[r²SCAN+rVV10] (001) tetragonal ScCo₄Sn₂Ge₄ surface (I-42m, tetragonal), slab thickness = 12.4 Å: surface energy = 1.58 J/m2
[r²SCAN+D3(BJ)] cubic Ba₂ZrSnO₆ (Fm-3m, cubic), substitutional P on the O site, 1/24 substitution: substitution energy = 8.10 eV
[TASK] (001) barite-type TlO₄Cl surface, slab thickness = 11.2 Å: ionization potential = 7.78 eV
[PBEsol] tetragonal Sr₂Ag₄Zn₃In (P-4m2, tetragonal), neutral Zn antisite on the Ag site (site 2 of 3), supercell of 30 atoms (remark: doubtful: it relaxed to a cell whose proportions differ from the given one's by over 8%): density of states within about 0.4 eV of the Fermi level = 0.473 states/eV per atom
[r2SCAN] Ca3La2 (R-3m), neutral La-on-Ca antisite (next to 12 Ca), 35-atom cell: mean outward shift of the defect site's first shell of neighbours = -0.009 Å, largest shift of a host atom = 0.013 Å
[HSE06] hexagonal IrCo₂Ni (P-6m2, hexagonal): computed band gap = 0.00 eV
[SevenNet-l3i5 (machine-learned potential)] Sr3RhN3 (P63/m), neutral Rh vacancy, 28-atom cell, from the pure elements: formation energy = 2.73 eV
[PBEsol] CsCl-type RhIn (Pm-3m): density of states within about 0.4 eV of the Fermi level = 0.510 states/eV per atom
[LDA] (10-10) hexagonal Zr₃Pt₂AuAl₃ surface (P-62m, hexagonal), slab thickness = 5.9 Å: computed band gap = 0.00 eV
[r2SCAN] MgLaSb2 (P4/nmm), neutral Mg vacancy, 32-atom cell: density of states within about 0.4 eV of the Fermi level = 0.339 states/eV per atom
[HSE06] ScVSb, (001)-oriented film, with a thickness of about 13 Å, orientation given in the ordered crystal's own axes: computed band gap = 0.00 eV
[PBEsol] orthorhombic Ta₃NbRu₆ (Amm2, orthorhombic): formation energy = -0.18 eV/atom
[TASK] L10 NbIr: density of states within about 0.4 eV of the Fermi level = 0.772 states/eV per atom
[r²SCAN+rVV10] LiCu2Si (Fm-3m), Ag substituting for Cu, 1 in 16: density of states within about 0.4 eV of the Fermi level = 0.208 states/eV per atom
[r2SCAN] (10-10) hexagonal Y₂MnGa₃ surface (P6₃/mmc, hexagonal), slab thickness = 9.5 Å: magnetic moment = 0.62 μB/atom
[PBEsol] monoclinic Ge₈S₃Te₅ (Cm, monoclinic), neutral Te vacancy (site 3 of 3), 32-site supercell, all Δμ = 0 relative to the elemental phases: formation energy = 2.05 eV